Computed values

Task: estimate the HSE06 result for MgCd₅S₄TeSe in Cm, no. 8.
Answer: mean atomic volume 27 Å³ per atom

Task: estimate the PBEsol result for Mg2GaSbN4 in Pmn21.
Answer: Debye temperature from elastic constants 534.0 K